tantalum monophosphide (TaP) [I41md, No. 109], unsupported (100) film with a thickness of 1.83 nm, made, 11 atomic layers; PBEsol on rescaled r²SCAN geometries (remark: this method missed its lab check on elements' work functions); work function 4.77 eV
WC [P-6m2], free-standing 0.71 nm thick (0001) film, 5 atomic layers, both faces W-terminated, with 6.8 H atoms/nm² adsorbed in an ordered layer on the top face; PBEsol on rescaled r²SCAN geometries (remark: this method missed its lab check on elements' work functions); work function (mean of the top and bottom faces) 4.66 eV
adlayer of dmap on Al-terminated Ni2Al3(10-11), 1.21 nm² cell, dmap: 1-dimethylamino-2-propoxide; rev-vdW-DF2; work function (4.1 per nm²) 2.89 eV; mean Bader charge per adsorbate (4.1 per nm²) -0.94 e; work function (5.0 per nm²) 2.79 eV; mean Bader charge per adsorbate (5.0 per nm²) -0.94 e
an adlayer of atomic F on Ir(100), 1.19 nm² cell; rev-vdW-DF2; work function (15.9 per nm²) 8.02 eV; mean Bader charge per adsorbate (15.9 per nm²) -0.48 e; work function (18.5 per nm²) 8.17 eV; mean Bader charge per adsorbate (18.5 per nm²) -0.47 e; work function (21.0 per nm²) 8.24 eV; mean Bader charge per adsorbate (21.0 per nm²) -0.45 e
Rh(111) + 1.3 F/nm² (adsorbed on the bare surface), 0.75 nm² cell; rev-vdW-DF2//r²SCAN+rVV10 (remark: its electronic state is in doubt; r2SCAN+rVV10 missed its lab check on level shifts; r2SCAN+rVV10's magnetism here may be an artefact); work function 5.64 eV; change in work function from the unmodified surface 0.19 eV
Re [P63/mmc], free-standing 0.45 nm diameter [2-1-10] nanowire, 3 atoms per repeat; r2SCAN (remark: this method missed its lab check on elements' work functions; magnetic here, unlike the bulk, perhaps spuriously); work function 4.51 eV
W(110) + 14.2 Br/nm² (adsorbed on the bare surface), 0.85 nm² cell; rev-vdW-DF2//r²SCAN+rVV10 (remark: a rebuilt layer, which a real surface needn't reach; r2SCAN+rVV10 missed its lab check on level shifts); work function 5.19 eV; change in work function from the unmodified surface 0.19 eV
zirconium trialuminide (Al3Zr) [I4/mmm, No. 139], free-standing wire, 0.48 nm across and running along [110],, D023 structure, 6 atoms per repeat, as Al4Zr2; RPBE on rescaled r²SCAN geometries (remark: this method missed its lab check on elements' work functions); work function 3.83 eV
titanium trialuminide (Al3Ti) [I4/mmm, No. 139], unsupported (112) film with a thickness of 0.91 nm, made, D022 structure, 4 atomic layers; r2SCAN (remark: this method missed its lab check on elements' work functions; magnetic here, unlike the bulk, perhaps spuriously); work function 4.18 eV
O/CoSi2(111) (Si-Co-Si trilayer termination) at 0.9 O nm⁻², from the clean surface, 1.10 nm² cell; r²SCAN+rVV10; work function 5.48 eV; change in work function from the unmodified surface 0.15 eV
Cu(100) + 7.9 F/nm² (adsorbed on the bare surface), 1.01 nm² cell; rev-vdW-DF2//r²SCAN+rVV10 (remark: r2SCAN+rVV10 missed its lab check on level shifts); work function 6.88 eV; change in work function from the unmodified surface 2.12 eV
initially clean NiSi(010) (Pnma setting, b the shortest axis) after adsorption of 28.3 O/nm², 1.13 nm² cell; r²SCAN+rVV10 (remark: a rebuilt layer, which a real surface needn't reach; r2SCAN+rVV10's magnetism here may be an artefact; the starting surface has a lower form); work function 4.64 eV; change in work function from the unmodified surface -0.14 eV
zirconium disilicide (ZrSi2) [Cmcm, No. 63], unsupported (001) film with a thickness of 1.1 nm, made, 6 atomic layers; RPBE on rescaled r²SCAN geometries (remark: this method missed its lab check on elements' work functions); work function 4.16 eV